Calculated properties

optPBE-vdW run on ZrTiPd (I4mm), (110) surface, 11.2 Å film (remark: doubtful: it includes the strain energy of another functional's geometry) finished: surface energy per unit area = 1.86 J m-2
r2SCAN meta-GGA run on SrCO₃ (strontium carbonate) (No. 40), (110) slab, 10.7 Å slab finished: surface energy per unit area = 0.34 J m-2